When trigonal Li2Lu2CdTe5 (P3m1) is calculated with HSE06, the theoretical least direct gap is 2.64 eV, the density is 6.31 g/cm³ and the energy above competing phases is 0 meV/atom. We ran r2SCAN+rVV10 on monoclinic Cr2VS4 (C2/m) and found that its theoretical least direct gap is 0.68 eV. We ran PBE on trigonal In2ZrF6 (P-3m1) and found that its theoretical least direct gap is 3.14 eV. When orthorhombic CsAuS (Pmma) is calculated with HSE06, the theoretical least direct gap is 2.44 eV. When monoclinic ZnNiGe2O6 (C2/c) is calculated with r2SCAN+U, the theoretical least direct gap is 2.62 eV. When Li2FeF4 (P21/c) is calculated with r2SCAN+U, the theoretical least direct gap is 3.56 eV. We ran r2SCAN on monoclinic Ba2Mn2O5 (C2) and found that its theoretical least direct gap is 1.46 eV. When monoclinic Ni2Al2O5 (C2/m) is calculated with r2SCAN, the theoretical least direct gap is 2.50 eV.